Simulation summary

1. amorphous Si67Al33 oxynitride with 20% N: r²SCAN (remark: a learned potential made the glass) static dielectric constant ε0 6.10
2. amorphous Si80Zr9B6Ca5 oxide: r²SCAN (remark: a learned potential made the glass) static dielectric constant ε0 4.83
3. glassy Hf0.73Lu0.11Si0.11Ta0.05O1.97: r²SCAN (remark: a learned potential made the glass) static dielectric constant ε0 17.3
4. amorphous Zn44Si30W20In6 oxide: r²SCAN (remark: a learned potential made the glass) static dielectric constant ε0 9.65
5. glassy silicon aluminum yttrium oxynitride (Si0.62Al0.3Y0.08O1.207N0.402): r²SCAN (remark: a learned potential made the glass) static dielectric constant ε0 7.40
6. amorphous Si48B27Mg25 oxynitride with 20% N: r²SCAN (remark: a learned potential made the glass) static dielectric constant ε0 5.70
7. amorphous Ge44Se56: r²SCAN (remark: a learned potential made the glass) static dielectric constant ε0 16.3
8. glassy Zn0.63W0.2Ga0.17O1.48: r²SCAN (remark: a learned potential made the glass) static dielectric constant ε0 12.9
9. glassy Te0.39Ge0.3As0.26Se0.05: r²SCAN (remark: a learned potential made the glass) static dielectric constant ε0 24.9
10. glassy silicon boron oxynitride (Si0.77B0.23O0.79N0.73): r²SCAN (remark: a learned potential made the glass) static dielectric constant ε0 5.39
11. glassy Se0.6Ga0.25In0.15: r²SCAN (remark: a learned potential made the glass) static dielectric constant ε0 14.5
12. glassy La0.5Zr0.31Hf0.19O1.75: r²SCAN (remark: a learned potential made the glass) static dielectric constant ε0 22.7
13. glassy SiCNH (atomic ratio Si:C:N:H = 20:23:15:42, density 2.361 g/cm³): r²SCAN (remark: a learned potential made the glass) static dielectric constant ε0 6.11
14. glassy ZrTiOx (Zr:Ti = 71:29): r²SCAN (remark: a learned potential made the glass) static dielectric constant ε0 26.2
15. glassy Si0.77B0.23Ox: r²SCAN (remark: a learned potential made the glass) static dielectric constant ε0 3.70
16. glassy SiN (density 2.854 g/cm³): r²SCAN (remark: a learned potential made the glass) static dielectric constant ε0 9.96
17. glassy La0.4Hf0.38Ta0.22O1.91: r²SCAN (remark: a learned potential made the glass) static dielectric constant ε0 23.0
18. glassy Se0.33Ge0.25Te0.22Sb0.2: r²SCAN (remark: a learned potential made the glass) static dielectric constant ε0 25.2
19. glassy Si0.3Zn0.29Ga0.21W0.2O1.81: r²SCAN (remark: a learned potential made the glass) static dielectric constant ε0 7.41
20. glassy S0.56Sb0.26Ge0.18: r²SCAN (remark: a learned potential made the glass) static dielectric constant ε0 14.9
21. glassy Zn0.6Ga0.26Al0.14O1.2: r²SCAN (remark: a learned potential made the glass) static dielectric constant ε0 11.2
22. amorphous Ta61Zr39 oxide: r²SCAN (remark: a learned potential made the glass) static dielectric constant ε0 20.5
23. amorphous Zn68Ga24In8 oxide: r²SCAN (remark: a learned potential made the glass) static dielectric constant ε0 12.5
24. glassy Si0.5Ta0.24Hf0.21Zr0.05O2.12: r²SCAN (remark: a learned potential made the glass) static dielectric constant ε0 8.24